When Hg4SSe3 in P3m1 (-2.4% biaxial strain in the (0001) plane) is calculated with PBEsol, the E(ε) − E(0) is 8.678 meV per atom and the mean in-plane stress σ_∥ (positive = tensile) is -2.027 GPa.